Computed values

Calculations on InGaZnO<sub>4</sub> (space group R3m) with 4% W substitution on the In sublattice (4.9×10²⁰ cm⁻³) (crystal with Ga and Zn in separate layers, periodic array of neutral dopants, at the undoped r2SCAN lattice, site symmetry 3m, no spin-orbit coupling) with DFT-r2SCAN (remark: not checked against measurements; dopant states pin the Fermi level, so the carrier count is an estimate) yield a band centre of the minority-spin W d states in the conduction band above the VBM of 4.28 eV, a bottom of the minority-spin W d level in the conduction band above the valence band edge of 4.02 eV, a top of the minority-spin W d level in the conduction band above the valence band edge of 4.68 eV, an occupancy of the minority-spin W d level in the conduction band of 0.0 % and a share on W of the minority-spin W d level in the conduction band of 51 %.